BaMg2LaFe in P4/mmm, Pmmm order by SCAN+rVV10 => density of electronic states g(E) within roughly 0.4 eV on either side of the Fermi level 0.810 states/eV per atom
ZrSPo in Pnma by HSE06+D3(BJ) => V/N 26.1 A^3/atom